Calculated properties

r2SCAN predicts that NbCrSi4 (space group C2/m, no. 12) has a states at the Fermi level of 0.33 per eV per atom.
r2SCAN gives Zr6Ru5Cu (space group Immm, no. 71) a states at the Fermi level of 0.38 per eV per atom.
r2SCAN gives Cr4AlC2P (space group P-6m2) a states at the Fermi level of 0.52 per eV per atom.
r2SCAN predicts that Mn5PdPt6 (space group Immm, no. 71) has a states at the Fermi level of 0.39 per eV per atom.
r2SCAN+rVV10 predicts that K2CrNpTe4 (space group P2/m, no. 10) has a states at the Fermi level of 0.20 per eV per atom.
r2SCAN gives Ta4Nb3Mo (space group P4/mmm, no. 123) a states at the Fermi level of 1.20 per eV per atom.
r2SCAN gives Sr3AlSn2 (space group Pnma, no. 62) a states at the Fermi level of 0.19 per eV per atom.
r2SCAN predicts that CuMgIn4S8 (space group R3m) has a states at the Fermi level of 0.33 per eV per atom.